Within TPSS, Hf3TaC4 [Pm-3m] is found to have a calculated bandgap of 0.00 eV. Within rev-vdW-DF2, Au₂N₂C₂SO [Pm] is found to have a calculated bandgap of 1.62 eV.